DFT results

r²SCAN gives D024 HfPd₃ a 5d orbital population per Hf atom (occupied states) of 2.7, a band center ε_5d − EF of occupied Hf states of -3.60 eV, a 4d orbital population per Pd atom (occupied states) of 9.3 and a band center ε_4d − EF of occupied Pd states of -3.68 eV.